Calculated properties

According to v2-sregTM, Fe4CoGa5 intermetallic (P4/mmm) has a magnetic moment per atom of 0.23 Bohr magnetons per atom.